Simulation summary

Task: estimate the r²SCAN+U, scaled to measurement result for monoclinic CaLaLuHfO6 [Pc].
Answer: Eem(Mn²⁺) from r²SCAN+U 2.10 eV

Q: What does r²SCAN+U, scaled to measurement give for CaZnZrF8 [I-4]?
A: The Eem(Mn²⁺) from r²SCAN+U is 2.27 eV.

Task: estimate the r²SCAN+U, scaled to measurement result for Cs2MgSiS4 [C2].
Answer: Eem(Mn²⁺) from r²SCAN+U 1.73 eV

Q: What does r²SCAN+U, scaled to measurement give for monoclinic Sr2La2Mg2TaSbO12 [P2_1]?
A: The Eem(Mn²⁺) from r²SCAN+U is 1.74 eV.

Task: estimate the r²SCAN+U, scaled to measurement result for monoclinic Mg5Cd3Hf4O16 [Pm].
Answer: Eem(Mn²⁺) from r²SCAN+U 2.01 eV

Q: What does r²SCAN+U, scaled to measurement give for monoclinic CaHfGeO5 [C2/c]?
A: The Eem(Mn²⁺) from r²SCAN+U is 2.03 eV.

Task: estimate the r²SCAN+U, scaled to measurement result for orthorhombic CsMgHfF7 [Cmcm].
Answer: Eem(Mn²⁺) from r²SCAN+U 2.15 eV

Task: estimate the r²SCAN+U, scaled to measurement result for rhombohedral calcium trifluoromethanesulfonate [R-3].
Answer: Eem(Mn²⁺) from r²SCAN+U 2.05 eV

Q: What does r²SCAN+U, scaled to measurement give for rhombohedral magnesium sulfite [R-3]?
A: The Eem(Mn²⁺) from r²SCAN+U is 1.88 eV.

Q: What does r²SCAN+U, scaled to measurement give for diopside (calcium magnesium metasilicate) [C2/c]?
A: The Eem(Mn²⁺) from r²SCAN+U is 1.82 eV.

Task: estimate the r²SCAN+U, scaled to measurement result for Ca3CdTa4O14 [R-3m].
Answer: Eem(Mn²⁺) from r²SCAN+U 2.49 eV

Task: estimate the r²SCAN+U, scaled to measurement result for CaTe2O5 [P21/c].
Answer: Eem(Mn²⁺) from r²SCAN+U 2.05 eV

Q: What does r²SCAN+U, scaled to measurement give for Mg2SnS4 [Pnma]?
A: The Eem(Mn²⁺) from r²SCAN+U is 1.66 eV.

Q: What does r²SCAN+U, scaled to measurement give for triclinic SrCa(SO4)2 [P-1]?
A: The Eem(Mn²⁺) from r²SCAN+U is 2.51 eV.

Task: estimate the r²SCAN+U, scaled to measurement result for orthorhombic K3Sr2Ca2Bi3F20 [Cmmm].
Answer: Eem(Mn²⁺) from r²SCAN+U 2.10 eV

Task: estimate the r²SCAN+U, scaled to measurement result for cubic anhydrous zinc sulfate [F-43m].
Answer: Eem(Mn²⁺) from r²SCAN+U 2.71 eV

Task: estimate the r²SCAN+U, scaled to measurement result for scheelite strontium tungstate [I4_1/a] (ion: Mn2+).
Answer: Eem(Mn²⁺) from r²SCAN+U 2.32 eV

Q: What does r²SCAN+U, scaled to measurement give for tetragonal Ca2HfO4 [P4_122]?
A: The Eem(Mn²⁺) from r²SCAN+U is 1.93 eV.

Q: What does r²SCAN+U, scaled to measurement give for trigonal CaSnTeO6 [P312]?
A: The Eem(Mn²⁺) from r²SCAN+U is 2.44 eV.

Q: What does r²SCAN+U, scaled to measurement give for α-calcium pentafluoroaluminate?
A: The Eem(Mn²⁺) from r²SCAN+U is 2.37 eV.

Q: What does r²SCAN+U, scaled to measurement give for Mg2B2O5 [P21/c]?
A: The Eem(Mn²⁺) from r²SCAN+U is 1.93 eV.

Q: What does r²SCAN+U, scaled to measurement give for hexagonal SrTa4O11 [P6_322]?
A: The Eem(Mn²⁺) from r²SCAN+U is 2.35 eV.

Task: estimate the r²SCAN+U, scaled to measurement result for rhombohedral MgSn(CO3)2 [R-3].
Answer: Eem(Mn²⁺) from r²SCAN+U 1.78 eV

Task: estimate the r²SCAN+U, scaled to measurement result for LuCuMg3S5 [Cmcm] (ion: Mn2+).
Answer: Eem(Mn²⁺) from r²SCAN+U 1.76 eV